Computed values

According to PBEsol, the band of the antisymmetric Hf-Cl stretch of Cl bonded to Hf (one mode per cell) at the reacting site after the step Ga-O-H* + HfCl4 → Ga-O-HfCl3* + HCl (earlier: GaMe3 binds at O-H and loses Me as CH4, then H2O replaces the grafted group's Me with OH, releasing CH4 (twice)) on hydroxylated (101) face of α-cristobalite SiO$_{2}$ with 4.9 OH nm⁻² present as single silanols (1.6 nm² per periodic cell) (remark: another conformer than in r2SCAN+rVV10; the product may have lower forms) has a mean bond distance of the stretching bonds of 2.357 Å.